Simulation summary

At the SevenNet-l3i5 (machine-learned potential) level, CaAg$_{2}$Zn$_{2}$ (space group #139) shows a formation enthalpy of -0.25 eV/atom. At the r²SCAN level, Ag4TeSe (space group P21) shows a formation enthalpy of -0.11 eV/atom. According to SCAN, WRh7 (space group Fm-3m) has a formation enthalpy of -0.12 eV/atom. At the PET-OMat-S (machine-learned potential) level, Sn3TiS7Te (space group P3m1) (remark: doubtful: it includes the strain energy of another functional's geometry) shows a formation enthalpy of -0.53 eV/atom. According to AM05, In$_{3}$Al$_{3}$NP$_{5}$ (space group #156) (remark: doubtful: it includes the strain energy of another functional's geometry) has a formation enthalpy of -0.25 eV/atom. According to r²SCAN+rVV10, ordered PbGe$_{0.25}$Sn$_{0.75}$ (space group #215) has a formation enthalpy of 0.19 eV/atom. At the HSE06 level, KAgGa$_{2}$S$_{4}$ (space group #121) shows a formation enthalpy of -0.78 eV/atom. According to MS2, NaRhSe$_{2}$ (space group #164) has a formation enthalpy of -0.80 eV/atom. At the LDA level, TaGaAs (space group #129) shows a formation enthalpy of -0.41 eV/atom. At the LDA level, MgY$_{2}$ (space group #123) shows a formation enthalpy of -0.06 eV/atom. According to rMS-RPBEl, Al$_{2}$CS (space group #122) has a formation enthalpy of -0.58 eV/atom. According to PBEsol, ZrSiO$_{4}$ (space group #125) has a formation enthalpy of -3.11 eV/atom. When ZrSiO4 (zircon, I41/amd) is measured, the formation enthalpy is -2033.4 kJ/mol, or -3.5125 eV/atom. At the r²SCAN level, V$_{5}$MoN$_{6}$ (space group #189) shows a formation enthalpy of -1.23 eV/atom. According to optB88-vdW, Mg6Pd2Zn (space group P-3m1) (remark: doubtful: it includes the strain energy of another functional's geometry) has a formation enthalpy of -0.38 eV/atom. At the r²SCAN level, ZnGaAlSeTe$_{3}$ (space group #1) shows a formation enthalpy of -0.60 eV/atom. According to SOGGA, HfAlSi (space group #43) has a formation enthalpy of -0.42 eV/atom. At the OFR2 level, Ir$_{2}$RhAl$_{3}$ (space group #65) shows a formation enthalpy of -1.00 eV/atom. At the r²SCAN level, La2ScRhZn2 (space group I4/mmm) shows a formation enthalpy of -0.43 eV/atom. At the MACE-MPA-0 (machine-learned potential) level, Ag2PbGeCl6 (space group R3) shows a formation enthalpy of -0.88 eV/atom. According to optB86b-vdW, Ge$_{2}$InSbSe$_{5}$ (space group #160) (remark: doubtful: it includes the strain energy of another functional's geometry) has a formation enthalpy of -0.31 eV/atom. According to HSE06, SrSnS$_{2}$ (space group #123) has a formation enthalpy of -1.35 eV/atom. According to r²SCAN, In$_{2}$AlNP$_{2}$ (space group #119) has a formation enthalpy of -0.31 eV/atom. At the HSE06 level, Mg$_{4}$P$_{6}$As$_{12}$S (space group #217) shows a formation enthalpy of -0.02 eV/atom. According to HSE06, Au$_{3}$Zn (space group #187) has a formation enthalpy of -0.12 eV/atom.